Simulation summary

r2SCAN run on monoclinic CaAuO2 (space group C2/m, #12) finished: enthalpy of formation = -1.74 eV atom⁻¹
PET-MAD-S 1.6 (machine-learned potential) run on trigonal InGa3AsSb3 (space group P3m1, #156) finished: enthalpy of formation = -0.23 eV atom⁻¹